| Crystal | Symmetry | Case | Method | Result |
|---|---|---|---|---|
| NbZrF$_{6}$ | No. 225 | with the lattice vectors of ZrVF$_{6}$ | r2SCAN | calculated bandgap 0.0 eV |
| PdCs$_{2}$I$_{2}$F$_{4}$ | No. 12 | - | PBE | ΔH$_{f}$ -1.7 eV atom⁻¹ |